Simulation summary

wurtzite cadmium selenide; revPBE+D3(BJ); ΔE_f: -0.54 eV/atom [measured: formation enthalpy -141.9 kJ/mol (α, 298.15 K, from vapour pressure at 813-1013 K, Knudsen effusion)]
ZrSiC2 (P3m1); GGA-PBEsol; ΔE_f: -0.01 eV/atom
Ge2Si5C (Pm); PET-MAD-S 1.6 (machine-learned potential); ΔE_f: 0.26 eV/atom
TaSbI (P3m1); PET-MAD-S 1.6 (machine-learned potential) (remark: doubtful: it includes the strain energy of another functional's geometry); ΔE_f: 0.02 eV/atom